Calculated properties

| Formula | Space group | System | Theory | Cell volume per atom [Å³/atom] |
|---|---|---|---|---|
| Ga$_4$Sb$_3$N | Pm$\bar{3}$m | - | LAK | 22.4 |
| ordered Ga$_{0.2}$Al$_{0.8}$As | I$\bar{4}$m2 | - | PET-OMAD-S (machine-learned potential) | 22.9 |
| Cs2NiTeO6 | P-3m1 | at 12 GPa | SG4 | 14.6 |
| Au$_2$InSeS$_2$ | Cc | - | DFT-PBEsol | 22.5 |
| ordered Sr$_{0.5}$Ca$_{0.5}$S$_{0.5}$Se$_{0.5}$ | R3m | - | B1WC | 26.0 |
| Ba$_3$Be$_3$As$_2$PH$_3$ | R3 | +2.4% isotropic strain within the (10$\bar{1}$0) plane | PET-OMAD-S (machine-learned potential) | 18.1 |
| MoPt | Pmma | -1.5% biaxial strain in the (001) plane | DFT-PBEsol | 14.6 |
| CaCdOS | P6$_3$mc | - | DFT-PBEsol | 19.1 |